formula & symmetry & theory & mean distance from Pd to its 3 nearest neighbours [Å] & mean distance from Ni to its 3 nearest neighbours [Å] \\
\hline
NiPd$_{7}$B$_{4}$ & Cm & r²SCAN & 2.118 & 1.995 \\